DFT results

hexagonal MoTe₂ (0001) covered by cubic BAs (111)B was studied in r2SCAN+rVV10, where its interface dipole equals 0.63 eV.
cubic AgBr (100) covered by cubic C (100) was studied in r2SCAN+rVV10, where its interface dipole equals -0.75 eV.